Calculated properties

Crystal  Symmetry  Method  Bulk modulus [GPa]
Cu1 Nb1 Pt2  Pmmm, #47  GGA-PBEsol  246
Br5 K2 P1  I4mm, #107  GGA-PBEsol  13
Cd2GeTe4  I-4  GGA-PBEsol  31
CsKPdH2  R3m  GGA-PBEsol  14